Computed values

When the reaction Ti(NH2)F4* → TiF4* + NH2* on N/Ti-terminated TiN(100) is calculated with harmonic transition-state theory on optB88-vdW//rev-vdW-DF2 (remark: the same calculation in rev-vdW-DF2 missed its lab check on barriers), the log10 of the forward rate constant in s⁻¹ (200 °C) is -0.2, the log10 of the forward rate constant in s⁻¹ (300 °C) is 2.1, the log10 of the forward rate constant in s⁻¹ (400 °C) is 3.7 and the log10 of the backward rate constant in s⁻¹ (300 °C, per site at unit coverages) is 5.4.

When CH3CH(CH3)OH* → CH3CH(CH2)OH* + H* on Rh(111) is calculated with harmonic transition-state theory on optB88-vdW//rev-vdW-DF2 (remark: the same calculation in rev-vdW-DF2 missed its lab check on barriers), the log10 of the forward rate constant in s⁻¹ (200 °C) is 5.2, the log10 of the forward rate constant in s⁻¹ (300 °C) is 6.5, the log10 of the forward rate constant in s⁻¹ (400 °C) is 7.3, the log10 of the backward rate constant in s⁻¹ (300 °C, per site at unit coverages) is 7.0 and the log10 of the reaction probability per collision from the gas (300 °C) is -2.6.

When the reaction TiHF3* + H* → TiF3* + H2* on Al-terminated Al3Ti(110) is calculated with harmonic transition-state theory on RPBE//rev-vdW-DF2 (remark: the saddle is only one stage's, and another may be higher; DFT didn't follow the whole path), the log10 of the forward rate constant in s⁻¹ (200 °C, per site at unit coverages) is 5.9, the log10 of the forward rate constant in s⁻¹ (300 °C, per site at unit coverages) is 7.3, the log10 of the forward rate constant in s⁻¹ (400 °C, per site at unit coverages) is 8.2 and the log10 of the backward rate constant in s⁻¹ (300 °C, per site at unit coverages) is 7.6.

When PF* dissociation to F* and P* on the Mo(110) surface is calculated with harmonic transition-state theory on rev-vdW-DF2 (remark: this method missed its lab check on barriers), the log10 of the forward rate constant in s⁻¹ (200 °C) is 7.2, the log10 of the forward rate constant in s⁻¹ (300 °C) is 8.1, the log10 of the forward rate constant in s⁻¹ (400 °C) is 8.8 and the log10 of the backward rate constant in s⁻¹ (300 °C, per site at unit coverages) is -1.1.

When the elementary step cyclo[CCHCHCHCHCH]* + O* -> cyclo[CCCHCHCHCH]* + OH* on the Ir(111) surface is calculated with harmonic transition-state theory on rev-vdW-DF2 (remark: this method missed its lab check on barriers), the log10 of the forward rate constant in s⁻¹ (200 °C, per site at unit coverages) is -2.8, the log10 of the forward rate constant in s⁻¹ (300 °C, per site at unit coverages) is 0.1, the log10 of the forward rate constant in s⁻¹ (400 °C, per site at unit coverages) is 2.1 and the log10 of the backward rate constant in s⁻¹ (300 °C, per site at unit coverages) is 3.1.

We ran harmonic transition-state theory on RPBE//rev-vdW-DF2 on the reaction Ni(CH3N(CH3)CH2CHN(CH3)CH3)* → Ni* + CH3N(CH3)CH2CHN(CH3)CH3* on Ni-terminated δ-Ni2Si(100) (axes b < a < c) and found that its log10 of the forward rate constant in s⁻¹ (200 °C) is 6.4, its log10 of the forward rate constant in s⁻¹ (300 °C) is 7.6, its log10 of the forward rate constant in s⁻¹ (400 °C) is 8.4 and its log10 of the backward rate constant in s⁻¹ (300 °C, per site at unit coverages) is 8.5.

When CH2COH* → CHCOH* + H* on Ni(111) is calculated with harmonic transition-state theory on optB88-vdW//rev-vdW-DF2 (remark: the same calculation in rev-vdW-DF2 missed its lab check on barriers; the saddle is mainly another motion than the bond's breaking), the log10 of the forward rate constant in s⁻¹ (200 °C) is 10.2, the log10 of the forward rate constant in s⁻¹ (300 °C) is 10.6, the log10 of the forward rate constant in s⁻¹ (400 °C) is 11.0 and the log10 of the backward rate constant in s⁻¹ (300 °C, per site at unit coverages) is 5.0.

We ran harmonic transition-state theory on rev-vdW-DF2 on the fragmentation of adsorbed SiF2CH3 into CH3 and SiF2 adspecies on Si-terminated t-MoSi2(112) (remark: this method missed its lab check on barriers; only an estimate, as no saddle converged) and found that its log10 of the forward rate constant in s⁻¹ (200 °C) is 3.2, its log10 of the forward rate constant in s⁻¹ (300 °C) is 4.7, its log10 of the forward rate constant in s⁻¹ (400 °C) is 5.7 and its log10 of the backward rate constant in s⁻¹ (300 °C, per site at unit coverages) is 4.3.

When the reaction CH4* → CH3* + H* on Al-terminated RuAl(100) precovered with 5.6 CH3 per nm² (1.07 nm² cell) is calculated with harmonic transition-state theory on RPBE//rev-vdW-DF2 (remark: the reactant is unbound in this method, so this means little), the log10 of the forward rate constant in s⁻¹ (200 °C) is -8.2, the log10 of the forward rate constant in s⁻¹ (300 °C) is -4.9 and the log10 of the forward rate constant in s⁻¹ (400 °C) is -2.6.

We ran harmonic transition-state theory on r²SCAN+rVV10//rev-vdW-DF2 on the reaction BH* → B* + H* on Ru(10-11) (remark: the same calculation in rev-vdW-DF2 missed its lab check on barriers) and found that its log10 of the forward rate constant in s⁻¹ (200 °C) is 13.0, its log10 of the forward rate constant in s⁻¹ (300 °C) is 13.1, its log10 of the forward rate constant in s⁻¹ (400 °C) is 13.1 and its log10 of the backward rate constant in s⁻¹ (300 °C, per site at unit coverages) is 8.0.

When Al(Me-amd)(C2H5)2* dissociation into Al(Me-amd)(C2H5)* and C2H5* on Al/Ni-terminated NiAl(110) (Me-amd: N,N'-dimethylacetamidinate) is calculated with harmonic transition-state theory on optB88-vdW//rev-vdW-DF2 (remark: the same calculation in rev-vdW-DF2 missed its lab check on barriers), the log10 of the forward rate constant in s⁻¹ (200 °C) is 10.8, the log10 of the forward rate constant in s⁻¹ (300 °C) is 11.2, the log10 of the forward rate constant in s⁻¹ (400 °C) is 11.6, the log10 of the backward rate constant in s⁻¹ (300 °C, per site at unit coverages) is 8.8 and the log10 of the reaction probability per collision from the gas (300 °C) is 0.0.

We ran harmonic transition-state theory on rev-vdW-DF2 on the conversion of Al(N(CH3)2)3* and TiI4* to Al(N(CH3)2)3I* and TiI3* on aluminum-terminated γ-TiAl(110) (remark: this method missed its lab check on barriers; an adsorbed state has a lower form, perhaps behind a barrier; the program warned about an electronic state; close to its periodic image, so may depend on the cell's size; a lower minimum lies just before the saddle) and found that its log10 of the forward rate constant in s⁻¹ (200 °C, per site at unit coverages) is 13.0, its log10 of the forward rate constant in s⁻¹ (300 °C, per site at unit coverages) is 13.1 and its log10 of the forward rate constant in s⁻¹ (400 °C, per site at unit coverages) is 13.1.

We ran harmonic transition-state theory on r²SCAN+rVV10//rev-vdW-DF2 on the dissociation of adsorbed CoH(PF2)(PF3) into adsorbed Co(PF2)(PF3) and H on the Al/Co-terminated CoAl(110) surface (remark: the same calculation in rev-vdW-DF2 missed its lab check on barriers; the slab's lower magnetic state isn't used) and found that its log10 of the forward rate constant in s⁻¹ (200 °C) is 12.2, its log10 of the forward rate constant in s⁻¹ (300 °C) is 12.4, its log10 of the forward rate constant in s⁻¹ (400 °C) is 12.6 and its log10 of the backward rate constant in s⁻¹ (300 °C, per site at unit coverages) is 12.4.

When the cleavage reaction C2H6(a) → 2 CH3(a) at the Ru/Si-terminated RuSi(110) surface (structure type CsCl) is calculated with harmonic transition-state theory on rev-vdW-DF2 (remark: this method missed its lab check on barriers), the log10 of the forward rate constant in s⁻¹ (200 °C) is -15.1, the log10 of the forward rate constant in s⁻¹ (300 °C) is -10.5, the log10 of the forward rate constant in s⁻¹ (400 °C) is -7.3, the log10 of the backward rate constant in s⁻¹ (300 °C, per site at unit coverages) is -4.4 and the log10 of the reaction probability per collision from the gas (300 °C) is -22.7.

When the reaction SiBr2Cl* → SiBr2* + Cl* on Si-terminated Mo5Si3(110) is calculated with harmonic transition-state theory on r²SCAN+rVV10//rev-vdW-DF2 (remark: the same calculation in rev-vdW-DF2 missed its lab check on barriers; further bonds break past the saddle), the log10 of the forward rate constant in s⁻¹ (200 °C) is 8.3, the log10 of the forward rate constant in s⁻¹ (300 °C) is 9.1, the log10 of the forward rate constant in s⁻¹ (400 °C) is 9.6 and the log10 of the backward rate constant in s⁻¹ (300 °C, per site at unit coverages) is 0.9.

We ran harmonic transition-state theory on rev-vdW-DF2 on the reaction Cu(Cp)* → Cu* + (Cp)* on Al-terminated θ-CuAl2(001) (remark: this method missed its lab check on barriers; the saddle has no imaginary mode on a rigid slab; the surface itself rearranges) and found that its log10 of the forward rate constant in s⁻¹ (200 °C) is 8.2, its log10 of the forward rate constant in s⁻¹ (300 °C) is 8.9 and its log10 of the forward rate constant in s⁻¹ (400 °C) is 9.4.

When SiClI* -> SiI* + Cl* on PtSi(011) with Si termination, in the b < a < c setting is calculated with harmonic transition-state theory on r²SCAN+rVV10//rev-vdW-DF2 (remark: the same calculation in rev-vdW-DF2 missed its lab check on barriers), the log10 of the forward rate constant in s⁻¹ (200 °C) is 9.7, the log10 of the forward rate constant in s⁻¹ (300 °C) is 10.2, the log10 of the forward rate constant in s⁻¹ (400 °C) is 10.6 and the log10 of the backward rate constant in s⁻¹ (300 °C, per site at unit coverages) is 4.7.

When dissociation of adsorbed SiH4 into SiH3* and H* on Si-terminated NiSi2(111) is calculated with harmonic transition-state theory on optB88-vdW//rev-vdW-DF2 (remark: the same calculation in rev-vdW-DF2 missed its lab check on barriers), the log10 of the forward rate constant in s⁻¹ (200 °C) is 2.9, the log10 of the forward rate constant in s⁻¹ (300 °C) is 4.5, the log10 of the forward rate constant in s⁻¹ (400 °C) is 5.5, the log10 of the backward rate constant in s⁻¹ (300 °C, per site at unit coverages) is -0.6 and the log10 of the reaction probability per collision from the gas (300 °C) is -7.2.

We ran harmonic transition-state theory on RPBE//rev-vdW-DF2 on the reaction Rh(CH3C(O)CC(CH3)O)(acac)* → Rh(acac)* + CH3C(O)CC(CH3)O* on Al/Rh-terminated RhAl(110) (acac: acetylacetonate) (remark: the barrier may be too low, as DFT didn't follow the whole path) and found that its log10 of the forward rate constant in s⁻¹ (200 °C) is 6.6, its log10 of the forward rate constant in s⁻¹ (300 °C) is 7.9, its log10 of the forward rate constant in s⁻¹ (400 °C) is 8.7 and its log10 of the backward rate constant in s⁻¹ (300 °C, per site at unit coverages) is 7.3.

We ran harmonic transition-state theory on rev-vdW-DF2 on the reaction CH3CNHCH3* → CH3CNHCH2* + H* on Ni/Si-terminated NiSi(111) (remark: this method missed its lab check on barriers) and found that its log10 of the forward rate constant in s⁻¹ (200 °C) is -2.6, its log10 of the forward rate constant in s⁻¹ (300 °C) is 0.1, its log10 of the forward rate constant in s⁻¹ (400 °C) is 2.0 and its log10 of the backward rate constant in s⁻¹ (300 °C, per site at unit coverages) is -0.9.

When the dissociation of adsorbed SiH into adsorbed H and adsorbed Si on the Si-terminated Mo3Si(110) surface is calculated with harmonic transition-state theory on optB88-vdW//rev-vdW-DF2 (remark: the same calculation in rev-vdW-DF2 missed its lab check on barriers), the log10 of the forward rate constant in s⁻¹ (200 °C) is 9.7, the log10 of the forward rate constant in s⁻¹ (300 °C) is 10.2, the log10 of the forward rate constant in s⁻¹ (400 °C) is 10.6 and the log10 of the backward rate constant in s⁻¹ (300 °C, per site at unit coverages) is 11.4.

We ran harmonic transition-state theory on RPBE//rev-vdW-DF2 on the reaction NH3* + Cl* → NH2* + HCl* on Al/Sc-terminated Al3Sc(111) and found that its log10 of the forward rate constant in s⁻¹ (200 °C, per site at unit coverages) is -3.6, its log10 of the forward rate constant in s⁻¹ (300 °C, per site at unit coverages) is -1.0, its log10 of the forward rate constant in s⁻¹ (400 °C, per site at unit coverages) is 0.9 and its log10 of the backward rate constant in s⁻¹ (300 °C, per site at unit coverages) is 9.7.

When HCO* → CH* + O* on Co(0001) is calculated with harmonic transition-state theory on rev-vdW-DF2 (remark: this method missed its lab check on barriers), the log10 of the forward rate constant in s⁻¹ (200 °C) is 6.3, the log10 of the forward rate constant in s⁻¹ (300 °C) is 7.5, the log10 of the forward rate constant in s⁻¹ (400 °C) is 8.3 and the log10 of the backward rate constant in s⁻¹ (300 °C, per site at unit coverages) is 0.4.

We ran harmonic transition-state theory on rev-vdW-DF2 on the reaction (Cp)* → CHCHCHCHCH* on Si-terminated NbSi2(10-12) (remark: this method missed its lab check on barriers) and found that its log10 of the forward rate constant in s⁻¹ (200 °C) is 0.1, its log10 of the forward rate constant in s⁻¹ (300 °C) is 2.3, its log10 of the forward rate constant in s⁻¹ (400 °C) is 3.8 and its log10 of the backward rate constant in s⁻¹ (300 °C) is -0.2.

When splitting off of C from adsorbed CH3C, leaving adsorbed CH3, on Si-terminated tetragonal WSi2(112) is calculated with harmonic transition-state theory on rev-vdW-DF2 (remark: this method missed its lab check on barriers), the log10 of the forward rate constant in s⁻¹ (200 °C) is -10.3, the log10 of the forward rate constant in s⁻¹ (300 °C) is -6.2 and the log10 of the forward rate constant in s⁻¹ (400 °C) is -3.2.

We ran harmonic transition-state theory on r²SCAN+rVV10//rev-vdW-DF2 on the surface reaction chain-C6(ads) → 2 CCC(ads) on the Si-terminated (111) surface of CoSi2 (chain-C6: a chain of bare carbon atoms) (remark: the same calculation in rev-vdW-DF2 missed its lab check on barriers; the surface itself rearranges; a much lower path may exist) and found that its log10 of the forward rate constant in s⁻¹ (200 °C) is -9.3, its log10 of the forward rate constant in s⁻¹ (300 °C) is -5.2, its log10 of the forward rate constant in s⁻¹ (400 °C) is -2.3 and its log10 of the backward rate constant in s⁻¹ (300 °C, per site at unit coverages) is 5.3.

We ran harmonic transition-state theory on RPBE//rev-vdW-DF2 on the reaction AlH2Br* → AlHBr* + H* on Al-terminated Al3Ta(110) and found that its log10 of the forward rate constant in s⁻¹ (200 °C) is 6.6, its log10 of the forward rate constant in s⁻¹ (300 °C) is 7.9, its log10 of the forward rate constant in s⁻¹ (400 °C) is 8.8 and its log10 of the reaction probability per collision from the gas (300 °C) is 0.0.

We ran harmonic transition-state theory on optB88-vdW//rev-vdW-DF2 on the reaction Ir(acac)* + H* → Ir* + Hacac* on Al/Ir-terminated IrAl(110) (Hacac: acetylacetone (enol), acac: acetylacetonate) (remark: the same calculation in rev-vdW-DF2 missed its lab check on barriers) and found that its log10 of the forward rate constant in s⁻¹ (200 °C, per site at unit coverages) is -4.0, its log10 of the forward rate constant in s⁻¹ (300 °C, per site at unit coverages) is -1.1, its log10 of the forward rate constant in s⁻¹ (400 °C, per site at unit coverages) is 1.0 and its log10 of the backward rate constant in s⁻¹ (300 °C, per site at unit coverages) is 5.8.

We ran harmonic transition-state theory on rev-vdW-DF2 on the reaction cyclo[CH2CH2CHCHCH2CHCHCH]* → cyclo[CH2CHCHCH2CHCHCHCH]* + H* on Cu(111) (remark: this method missed its lab check on barriers) and found that its log10 of the forward rate constant in s⁻¹ (200 °C) is 5.3, its log10 of the forward rate constant in s⁻¹ (300 °C) is 6.6, its log10 of the forward rate constant in s⁻¹ (400 °C) is 7.6 and its log10 of the backward rate constant in s⁻¹ (300 °C, per site at unit coverages) is 8.6.

When the reaction Ir(acac)(CO)2* → Ir(CH3C(O)CHC(CH2)O)(CO)2* + H* on Si-terminated IrSi(011) (axes b < a < c) (acac: acetylacetonate) is calculated with harmonic transition-state theory on r²SCAN+rVV10//rev-vdW-DF2 (remark: the same calculation in rev-vdW-DF2 missed its lab check on barriers), the log10 of the forward rate constant in s⁻¹ (200 °C) is 9.6, the log10 of the forward rate constant in s⁻¹ (300 °C) is 10.0, the log10 of the forward rate constant in s⁻¹ (400 °C) is 10.2 and the log10 of the reaction probability per collision from the gas (300 °C) is 0.0.